Computed values

HgSe (P42/mnm), Ag substituting for Hg, 1 in 16
functional: r²SCAN+D3(BJ)-ATM
energy of substitution: 0.9 eV